Computed values

| Formula | Space group | Theory | Result |
|---|---|---|---|
| C<sub>15</sub>H<sub>13</sub>BrCl<sub>2</sub>N<sub>2</sub>O<sub>3</sub> | P-1 | r2SCAN with spin–orbit coupling | hole-band spin splitting 0.00 meV; linear-in-k valence-band spin-splitting parameter 0.00 eV Å; spin-splitting energy ΔE (CB) 0.00 meV; CB spin-splitting coefficient α 0.00 eV Å |
| Ti<sub>3</sub>GeO<sub>7</sub> | P2<sub>1</sub>/m | r2SCAN with spin–orbit coupling | hole-band spin splitting 0.00 meV; linear-in-k valence-band spin-splitting parameter 0.00 eV Å; spin-splitting energy ΔE (CB) 0.00 meV; CB spin-splitting coefficient α 0.00 eV Å |
| Y<sub>2</sub>Sc<sub>4</sub>Se<sub>9</sub> | P-3c1 | r2SCAN with spin–orbit coupling | hole-band spin splitting 0.00 meV; linear-in-k valence-band spin-splitting parameter 0.00 eV Å; spin-splitting energy ΔE (CB) 0.00 meV; CB spin-splitting coefficient α 0.00 eV Å |
| CsReO<sub>2</sub>F<sub>4</sub> | P-42<sub>1</sub>m | r2SCAN with spin–orbit coupling | hole-band spin splitting 2 meV; spin-splitting energy ΔE (CB) 76 meV |
| KAgBeCl<sub>4</sub> | P2<sub>1</sub>/m | r2SCAN with spin–orbit coupling | hole-band spin splitting 0.00 meV; linear-in-k valence-band spin-splitting parameter 0.00 eV Å; spin-splitting energy ΔE (CB) 0.00 meV; CB spin-splitting coefficient α 0.00 eV Å |
| RbAsBrF3 | P-1 | r2SCAN with spin–orbit coupling | hole-band spin splitting 0.00 meV; linear-in-k valence-band spin-splitting parameter 0.00 eV Å; spin-splitting energy ΔE (CB) 0.00 meV; CB spin-splitting coefficient α 0.00 eV Å |
| Cs2Cu2ZrSe4 | C222 | r2SCAN with spin–orbit coupling | hole-band spin splitting 43 meV; spin-splitting energy ΔE (CB) 0.00 meV; CB spin-splitting coefficient α 0.08 eV Å |
| Sr2MgO2Cl2 | I4/mmm | r2SCAN with spin–orbit coupling | hole-band spin splitting 0.00 meV; linear-in-k valence-band spin-splitting parameter 0.00 eV Å; spin-splitting energy ΔE (CB) 0.00 meV; CB spin-splitting coefficient α 0.00 eV Å |
| NaSr2ReO6 | P21/c | r2SCAN with spin–orbit coupling | hole-band spin splitting 0.00 meV; linear-in-k valence-band spin-splitting parameter 0.00 eV Å; spin-splitting energy ΔE (CB) 0.00 meV; CB spin-splitting coefficient α 0.00 eV Å |
| Zn<sub>3</sub>InGaO<sub>6</sub> | R3m | r2SCAN with spin–orbit coupling | hole-band spin splitting 0.00 meV; spin-splitting energy ΔE (CB) 0.00 meV |
| Ba<sub>6</sub>SbAs<sub>2</sub>P | P2<sub>1</sub>/c | r2SCAN with spin–orbit coupling | hole-band spin splitting 0.00 meV; linear-in-k valence-band spin-splitting parameter 0.00 eV Å; spin-splitting energy ΔE (CB) 0.00 meV; CB spin-splitting coefficient α 0.00 eV Å |
| Cs<sub>6</sub>AgCl<sub>5</sub> | C2/m | r2SCAN with spin–orbit coupling | hole-band spin splitting 0.00 meV; linear-in-k valence-band spin-splitting parameter 0.00 eV Å; spin-splitting energy ΔE (CB) 0.00 meV; CB spin-splitting coefficient α 0.00 eV Å |